First-principles data

Calculations on MgCd2Hg2Te5 in Imm2 with HSE06 yield a longest distance from Mg to its first shell of neighbours of 2.800 Å.
With revTPSS, we obtain for Mg8TiSi3O16 in Pm an onset of strong absorption (10 per μm) of 5.311 eV, a reflectance at 589 nm of 8.121 %, a refractive index at 589 nm of 1.797, an extinction coefficient at 589 nm of 0.000, a refractive index at 193 nm of 2.256 and an extinction coefficient at 193 nm of 0.458.
With PET-OMAD-S (machine-learned potential), we obtain for Sc5SiSe4S in C2/m (-1% biaxial strain in the (001) plane) a volume of 20.6 Å³/atom.
Calculations on Ba4Ga6O12S in I-43m with LDA yield a mean electron mass of 0.39 m_e.
Calculations on Zn3SeTe2 in C222 with GLLB-SC yield a mean electron mass of 0.06 m_e.
Calculations on TlTaF8 in Amm2 with PBEsol (remark: doubtful) yield a hole mass (harmonic mean over directions) of 0.930 m_e.
Calculations on C2H5N7O4 in P2_1/c with r2SCAN+D3(BJ) (remark: without LO-TO splitting) yield a top optical phonon of 3427 cm-1.
With PBEsol, we obtain for chalcopyrite AgAlS2 (+2% biaxial strain in the (100) plane) an energy relative to the unstrained cell of 3.241 meV/atom and a mean in-plane stress, positive in tension of 1.310 GPa.
With PET-MAD-S 1.6 (machine-learned potential), we obtain for Hf4NbN4 in I4/m an elastic constant C44 of 109.2 GPa, a Poisson's ratio (Hill average) of 0.255, a longitudinal speed of sound in a polycrystal of 5.522 km/s, a transverse speed of sound in a polycrystal of 3.166 km/s and an elastic Debye temperature of 450.0 K.
Calculations on GaAl4N5 in I4/m (-4.5% uniaxial strain along [100]) with PBEsol yield a hole mass (harmonic mean over directions) of 0.584 m_e, an energy relative to the unstrained cell of 24.27 meV/atom and a uniaxial stress, positive in tension of -21.41 GPa.
Calculations on In4PAs2Sb in P-4m2 with MACE-MPA-0 (machine-learned potential) (remark: without LO-TO splitting) yield a top optical phonon of 286 cm-1.
Calculations on InGa2Al3P6 in P3m1 with PBEsol yield a transverse speed of sound in a polycrystal of 3.574 km/s and an elastic Debye temperature of 428.6 K.